When Y on Mg's site in Mg3CdTe4 [P-43m] (an ordered alloy) is calculated with DD-RSH-CAM, the minimum Y–Te interatomic distance in charge state +1 is 2.94 Å, the yttrium displacement from the lattice site in the +1 charge state is 0.02 Å, the minimum Y–Te interatomic distance in charge state -1 is 2.96 Å and the yttrium displacement from the lattice site in the -1 charge state is 0.35 Å.